DFT results

Task: estimate the r2SCAN result for a (10-10)-oriented Se2Th surface (space group #189).
Answer: ionization potential (IP) 6.39 eV

Q: What does r2SCAN give for the (10-10) surface of AgAlO2 (space group P63/mmc)?
A: The ionization potential (IP) is 5.36 eV.

Task: estimate the r2SCAN+rVV10 result for a (001)-oriented Ag3S4Sb surface (space group #121).
Answer: ionization potential (IP) 5.62 eV

Task: estimate the r2SCAN result for a (0001)-oriented Fe6O12Se surface (space group #148).
Answer: ionization potential (IP) 6.56 eV

Task: estimate the r2SCAN+rVV10 result for the (001) surface of Sb2TeS2O14 (space group C2/m).
Answer: ionization potential (IP) 9.02 eV

Task: estimate the r2SCAN result for a (110)-oriented CdI4Sr surface (space group #63).
Answer: ionization potential (IP) 6.83 eV

Task: estimate the r2SCAN result for a (11-20)-oriented N2WZn surface (space group #160).
Answer: ionization potential (IP) 4.19 eV

Task: estimate the r2SCAN result for a (10-10)-oriented BeN2Si surface (space group #155).
Answer: ionization potential (IP) 6.15 eV